Calculated properties

HSE06 gives Hᵢ–Li_Ga in beta-gallium(III) oxide (charge 0, spin 1/2, on the Ga site with 4 O at a mean 1.84 Å, about C1 symmetry, nucleus: Li with 4 O at 1.79 to 2.01 Å, part of the defect, 1.9 Å from the atom with the most spin) an isotropic ⁷Li hyperfine coupling a of -3.36 MHz, an axial ⁷Li hyperfine coupling b (A∥ = a + 2b) of 2.99 MHz, a net spin on the atom (in its Voronoi cell) of -0.003 electrons and a net p spin on the atom (in its PAW sphere) of -0.001 electrons.